Computed values

When Co3Pd2Mn [C2/m, #12] is calculated with PBEsol, the volume is 12.3 Å³/atom.